According to GGA-PBEsol, tetragonal CuFe4V5 (P4/mmm) has a formation energy of -0.08 eV/atom. At the TM level, monoclinic Ge2Sn3 (Cm) (shear strain of +3.6% between the [100] and [010] directions) shows a density of states within about 0.2 eV of the Fermi level of 0.435 states/eV per atom. According to r²SCAN, tetragonal CrCu3 (I4/mmm) has a transverse speed of sound in a polycrystal of 2.698 km/s and an elastic Debye temperature of 388.8 K. At the PET-OMAD-S (machine-learned potential) level, C-type Lu2O7Si2 (shear strain of +3.38% between the [001] and [010] directions) shows an energy relative to the unstrained cell of 3.178 meV/atom and a shear stress of 2.288 GPa.